Computed values

With SevenNet-0 (machine-learned potential), we obtain for ThPb3 (space group Pm-3m) a bulk modulus of 61 GPa.